Simulation summary

## gaseous ZnMe(OiPr), name: isopropoxo(methyl)zinc
PBE0-D3(BJ)//ωB97X-D3(BJ) results
remark: not checked against measurements
vertical ionization energy: 9.05 eV
adiabatic ionization energy: 8.65 eV

## gaseous InCl(NEtMe), name: chloro(ethylmethylamido)indium
CCSD(T)//ωB97X-D3(BJ) results
remark: not checked against measurements
vertical ionization energy: 8.51 eV
vertical electron affinity: 1.49 eV
adiabatic electron affinity: 2.60 eV
anion vertical detachment energy: 3.15 eV

## gaseous GaMe2(OH2), name: aquadimethylgallium
B2GP-PLYP-D3(BJ)//ωB97X-D3(BJ) results
remark: not checked against measurements
vertical ionization energy: 6.30 eV
adiabatic ionization energy: 5.01 eV
vertical electron affinity: 0.28 eV
adiabatic electron affinity (the anion is in loosely held pieces): 1.11 eV
anion vertical detachment energy (the anion is in loosely held pieces): 1.67 eV

## gaseous CF3OCF=CF2, name: perfluoro(methyl vinyl ether)
PBE0-D3(BJ)//ωB97X-D3(BJ) results
vertical ionization energy: 10.39 eV
adiabatic ionization energy: 9.31 eV

## gaseous BFCl, name: chlorofluoroboron
r2SCAN-D4//ωB97X-D3(BJ) results
remark: not checked against measurements
vertical ionization energy: 9.62 eV
vertical electron affinity: 0.49 eV
adiabatic electron affinity: 1.11 eV
anion vertical detachment energy: 2.03 eV

## gaseous ZrCl3(OPh), name: trichloro(phenoxo)zirconium
PBE0-D3(BJ)//ωB97X-D3(BJ) results
remark: not checked against measurements
vertical ionization energy: 8.85 eV
adiabatic ionization energy: 8.40 eV
vertical electron affinity: 0.65 eV
adiabatic electron affinity: 1.30 eV
anion vertical detachment energy: 2.16 eV

## gaseous SiMe2(OEt), name: ethoxodimethylsilicon
CCSD(T)//ωB97X-D3(BJ) results
remark: not checked against measurements
vertical ionization energy: 7.15 eV
adiabatic ionization energy: 5.91 eV
vertical electron affinity: 0.39 eV
adiabatic electron affinity: 1.02 eV
anion vertical detachment energy: 1.65 eV

## gaseous CoMe(CO)2, name: dicarbonyl(methyl)cobalt
PBE0-D3(BJ)//ωB97X-D3(BJ) results
remark: not checked against measurements
vertical ionization energy: 8.27 eV
vertical electron affinity: 0.91 eV
adiabatic electron affinity: 1.29 eV
anion vertical detachment energy: 1.50 eV